DFT results

Task: estimate the optB86b-vdW on r2SCAN geometries result for Re diffusion by exchange with a vacancy in HfC [No. 225] (Hf-site substitutional–vacancy pair, vacancy also on the Hf site) (remark: the same calculation in r2SCAN missed its lab check; a lower path may be missing).
Answer: activation energy for diffusion with a frozen-in vacancy concentration 4.16 eV